1. CaLa2O2 (I4/mmm), (100) surface, 8.2 Å film: SCAN+rVV10 work function φ 2.56 eV
2. Zn2TiSnO6 (R3, rhombohedral): rigid-ion Morse (force field) K0 193 GPa
3. In5AlN3As3 (Cm, monoclinic), silicon dopant on an arsenic site (site 2 of 3), 1 in every 9 substituted: r²SCAN+SOC D(E) averaged from about 0.4 eV below to about 0.4 eV above EF 0.092 states/eV per atom
4. Ca4Bi6O13 (Pm, monoclinic), potassium dopant on a calcium site, 1 in every 8 substituted: r²SCAN substitution energy 4.62 eV
5. hexagonal Fe3Sn, chromium dopant on an iron site, 1 in every 18 substituted: r²SCAN+rVV10 (remark: doubtful: it includes the strain energy of another functional's geometry) substitution energy 0.78 eV
6. cubic gallium monoarsenide, titanium dopant on a gallium site, 1 in every 16 substituted: LDA net μ_spin per cell 0.926 μ_B, largest on-site spin moment 0.603 μ_B
7. V2GaC (P63/mmc, hexagonal), (10-10) surface plane, t_film = 7.5 Å: rev-vdW-DF2 (remark: doubtful: it includes the strain energy of another functional's geometry) surface energy σ 3.15 J/m^2
8. KF (Pm-3m), (110) surface, 6.7 Å film: HSE computed bandgap energy 6.22 eV; vs lab value: bulk KF (Fm-3m): band gap 11.0 eV
9. AlAsSiS (P3m1), sheet, 2 layers: LDA me* 0.61 m0
10. ScCo4Al3 (P4/mmm, tetragonal), neutral vacant scandium site, 32-atom supercell, referenced to the pure elements: MACE-MPA-0 (machine-learned potential) E_form 3.21 eV
11. AgBiSBr2 (Cmcm, orthorhombic), phosphorus dopant on a sulfur site, 1 in every 6 substituted: r²SCAN (remark: doubtful: it includes the strain energy of another functional's geometry) substitution energy 1.39 eV
12. KVS2O8 (C2/m), neutral O vacancy (site 1 of 3), 36-atom cell: r²SCAN average outward relaxation of the first-neighbor shell around the defect -0.236 Å, max. displacement of host atoms 0.256 Å
13. L12 ZnPt3: GGA-PBEsol computed bandgap energy 0.00 eV
14. IrRh4 (I4/m, tetragonal), (110) surface plane, t_film = 12.7 Å: EV93 work function φ 3.97 eV
15. hexagonal perovskite barium nickel trioxide, (11-20) surface plane, t_film = 11.2 Å: HSE computed bandgap energy 2.87 eV
16. ordered In0.625Ga0.375N (Pm, monoclinic), neutral gallium antisite on the indium site (site 3 of 5), 32-atom supercell, referenced to the pure elements: HSE E_form -0.87 eV
17. PdNi4, slab cut parallel to the (110) plane, ~9 Å thick ({100} of the parent cubic lattice), outermost Pd replaced by Fe: HSE (remark: doubtful: the run may have ended in a false, metastable or unconverged electronic or spin state) work function φ 4.02 eV
18. Ag2Cr3TaS8 (R-3m), neutral Ag-on-S antisite (next to 1 Ag and 3 Cr), 28-atom cell: AM05 D(E) averaged from about 0.4 eV below to about 0.4 eV above EF 0.287 states/eV per atom, spin polarisation of the electronic states near the Fermi level 6.49 %, net μ_spin per cell 16.95 μ_B, largest on-site spin moment 2.824 μ_B
19. Ba2Sr2Ca3 (P-1), (100) surface, 7.7 Å film: GGA-PBEsol surface energy σ 0.51 J/m^2
20. Sc2Pt5Zn (Pbam, orthorhombic), (100) surface plane, t_film = 13.9 Å: HSEsol computed bandgap energy 0.00 eV
21. In2Ga5Sb7 (I-4m2, tetragonal), mercury dopant on a gallium site (site 2 of 3), 1 in every 10 substituted: SevenNet-l3i5 (machine-learned potential) substitution energy 0.19 eV
22. CsAgCl3 (I4/mmm, tetragonal), barium dopant on a cesium site, 1 in every 6 substituted: r²SCAN D(E) averaged from about 0.4 eV below to about 0.4 eV above EF 0.255 states/eV per atom
23. Mn2ZrWO8 (Cmmm, orthorhombic), (010) surface plane, t_film = 10.5 Å: HSE (remark: not the ground state) surface energy σ 0.24 J/m^2
24. Sc2RuZn2 (I4/mmm), (101) surface, 12.6 Å film: GGA-PBEsol work function φ 3.12 eV
25. Ti3TaC2N2 (R-3m, rhombohedral), vanadium dopant on a tantalum site, 1 in every 4 substituted: HSE substitution energy 0.47 eV
26. Zr4AlGe7 (C2), neutral Al-on-Ge antisite (site 2 of 5), 48-atom cell: r²SCAN average outward relaxation of the first-neighbor shell around the defect 0.004 Å, max. displacement of host atoms 0.052 Å
27. stishovite (SiO2) (P42/mnm), (110) surface, 8.9 Å film: HSEsol CBM depth below vacuum 3.46 eV; vs lab value: SiO2 (phase not stated): electron affinity 0.9 eV
28. ScSCl (Pmmn, orthorhombic), tin dopant on a scandium site, 1 in every 8 substituted: HSE06+D3(BJ) (remark: doubtful: it includes the strain energy of another functional's geometry) substitution energy 5.35 eV
29. Y2Ge3N4O3, (100) film, about 8 Å thick (on the ordered crystal's own axes), with Sb for the outermost N: r²SCAN computed smallest direct gap 0.378 eV
30. CuCd2InS4 (Fmm2, orthorhombic): HSE computed bandgap energy 1.53 eV
31. ordered PtS1.5Se0.5, tellurium dopant on a sulfur site (site 1 of 3) in a sheet, doped with 16.7% tellurium: GGA-PBEsol computed widest band gap in the vicinity of the Fermi level 1.253 eV, computed gap between the highest occupied and lowest unoccupied levels 1.253 eV
32. manganese gallium oxide (MnGa2O4) (C2/m, monoclinic), (010) surface plane, t_film = 4.5 Å: r²SCAN (remark: not the ground state) CBM depth below vacuum 3.66 eV